Computed values

According to AM05, trigonal BiRu₂O₆ [P3̄1m] has a density of states within about 0.4 eV of the Fermi level of 0.768 states/eV per atom. At the rev-vdW-DF2 level, a substitutional Ge impurity at the Au site (GeAu) in fluorite-type Al₂Au (1 in 8) shows a density of states within about 0.4 eV of the Fermi level of 0.255 states/eV per atom. At the r²SCAN level, the monoclinic VNb₂C₂(001) surface [C2/m] (22.1 Å film) shows a density of states within about 0.2 eV of the Fermi level of 0.498 states/eV per atom. At the HSE06@PBE level, the monoclinic AlGa₂P₃(100) surface [C2] (11.6 Å film) shows an electron affinity of 3.98 eV. At the PBEsol+D3 level, Cs5KS6 [Amm2] (remark: doubtful: it includes the strain energy of another functional's geometry) shows an energy of mixing from KS and CsS in the P-62m structure of 2.775 meV/atom. At the r2SCAN+rVV10 level, orthorhombic MoWVGe₆ [Fmm2] (remark: doubtful: it includes the strain energy of another functional's geometry) shows a formation energy of -0.05 eV per atom. At the r²SCAN level, the monoclinic YHOS(010) surface [P2₁/m] (5.8 Å film) shows an ionization energy of 4.98 eV. According to GGA-PBEsol, monoclinic Al₆NiCu₄Co [P2/m] has a volume of 12.4 Å³ per atom. At the SevenNet-l3i5 (machine-learned potential) level, Ir3Se2Te4 [C2/m] shows a formation energy of -0.30 eV per atom. At the N12 level, the monoclinic GaAgCa₂N(001) surface [P2₁/m] (22.1 Å film) shows a density of states within about 0.2 eV of the Fermi level of 0.341 states/eV per atom. At the WC level, the monoclinic TaLi₂O₃(010) surface [C2/m] (13.2 Å film) shows an ionization energy of 3.54 eV. At the GGA-PBEsol level, RhCu4Zn5 [P4/mmm] (remark: without LO-TO splitting) shows a highest zone-center phonon of 224 cm⁻¹. At the HSE level, the monoclinic NbYO₄(010) surface [P2/c] (16.2 Å film) shows an electron affinity of 3.53 eV. At the PBEsol+D3(BJ) level, the (10-10) surface of KBiTe2 [R-3m] (7.8 Å film) shows a work function of 4.19 eV. According to HISS, the tetragonal ZrHf₄C₅(110) surface [I4/m] (15.5 Å film) (remark: doubtful: it includes the strain energy of another functional's geometry) has a surface energy of 2.95 J/m². According to r²SCAN, a (110)-oriented film of AlNiSc₂ (about 9 Å thick, with In for the outermost Al) has a density of states within about 0.2 eV of the Fermi level of 0.743 states/eV per atom.